We ran HISS on the (101) surface of La2Zr2O5Te2 [I4/mmm] (8.1 Å film) (remark: doubtful: it includes the strain energy of another functional's geometry) and found that its surface energy σ is 0.78 J m-2.

We ran MEAM (force field) on the face-centered cubic elemental rhodium(001) surface (film 17.0 angstroms in thickness) and found that its surface energy σ is 2.91 J m-2.

When the ZrMoSi(001) surface [Pnma, No. 62] (film 4.1 angstroms in thickness) is calculated with HSE03 (remark: doubtful: it includes the strain energy of another functional's geometry), the surface energy σ is 2.68 J m-2.

We ran MS-B86bl on the (010) surface of AgGeSiP3 [Cm] (7.5 Å film) (remark: doubtful: it includes the strain energy of another functional's geometry) and found that its surface energy σ is 0.52 J m-2.

When the (100) surface of Sr2As [I4/mmm] (4.8 Å film) is calculated with PET-OMat-S (machine-learned potential), the surface energy σ is 0.16 J m-2.

We ran LDA on the (11-20) surface of CdZn3Se2Te2 [P3m1] (6.3 Å film) (remark: doubtful: it includes the strain energy of another functional's geometry) and found that its surface energy σ is 0.33 J m-2.

When the (100) surface of SrPdAuAs2 [P4/nmm] (6.7 Å film) is calculated with HSE (remark: doubtful: it includes the strain energy of another functional's geometry), the surface energy σ is 0.79 J m-2.

When the YbCr2Si2(100) surface [I4/mmm, No. 139] (film 3.7 angstroms in thickness) is calculated with mBEEF (remark: doubtful: it includes the strain energy of another functional's geometry), the surface energy σ is 1.73 J m-2.

We ran HSE on the Mo3Cr4(110) surface [I4/mmm, No. 139] (film 6.3 angstroms in thickness) (remark: doubtful: it includes the strain energy of another functional's geometry) and found that its surface energy σ is 3.39 J m-2.

We ran MACE-MPA-0+D3(BJ) (machine-learned potential) on the (11-20) surface of Al4NP3 [R3m] (3.7 Å film) and found that its surface energy σ is 0.77 J m-2.

We ran PET-OMat-S (machine-learned potential) on the VRh(100) surface [Cmmm, No. 65] (film 11.5 angstroms in thickness) and found that its surface energy σ is 2.60 J m-2.

When the CoAgAl2(100) surface [I-4m2, No. 119] (film 5.5 angstroms in thickness) is calculated with PET-OMat-S (machine-learned potential), the surface energy σ is 1.43 J m-2.

We ran r²SCAN on the (010) surface of HgGeSe [P21/m] (7.9 Å film) and found that its surface energy σ is 0.23 J m-2.

We ran r²SCAN on the (111) surface of Cu3Ge [Pm-3m] (14.8 Å film) and found that its surface energy σ is 0.99 J m-2.

When the NaICl2(10-10) surface [P63/mmc, No. 194] (film 11.4 angstroms in thickness) is calculated with HSE, the surface energy σ is 0.07 J m-2.

We ran r²SCAN on the silver indium ditelluride(010) surface [Pna21, No. 33] (film 9.1 angstroms in thickness) and found that its surface energy σ is 0.25 J m-2.

When the NbRu5(100) surface [Cmmm, No. 65] (film 5.7 angstroms in thickness) is calculated with GGA-PBEsol, the surface energy σ is 3.39 J m-2.

We ran HSE on the Ti4MoIr3(100) surface [I4/mmm, No. 139] (film 6.6 angstroms in thickness) (remark: doubtful: it includes the strain energy of another functional's geometry) and found that its surface energy σ is 2.60 J m-2.

We ran r²SCAN on the TlHClBr(010) surface [Cm, No. 8] (film 7.5 angstroms in thickness) (remark: doubtful: it includes the strain energy of another functional's geometry) and found that its surface energy σ is 0.08 J m-2.

When the BaMgAg(100) surface [I4/mmm, No. 139] (film 4.7 angstroms in thickness) is calculated with LDA (remark: doubtful: it includes the strain energy of another functional's geometry), the surface energy σ is 0.66 J m-2.

When the Mg8SiSn3(111) surface [Pm-3m, No. 221] (film 7.7 angstroms in thickness) is calculated with PET-OMat-S (machine-learned potential), the surface energy σ is 0.45 J m-2.

We ran HSE on the SrIn2SnO6(11-20) surface [R-3, No. 148] (film 8.3 angstroms in thickness) and found that its surface energy σ is 1.05 J m-2.

When the Ga2AlN3(110) surface [C2221, No. 20] (film 8.5 angstroms in thickness) is calculated with r²SCAN, the surface energy σ is 3.69 J m-2.

When the Sc6GeS5(010) surface [C2/m, No. 12] (film 5.5 angstroms in thickness) is calculated with r2SCAN+SOC, the surface energy σ is 1.13 J m-2.